Computed values

| Compound | Symmetry | Method | Remark | Energy of mixing from Ag2CdZn3Ga2S8 and Ag2CdZn3Al2S8 in the P1 structure [meV/atom] |
|---|---|---|---|---|
| Ag2 Al1 Cd1 Ga1 S8 Zn3 | #1 | r2SCAN+SOC | doubtful: it includes the strain energy of another functional's geometry | 0.322 |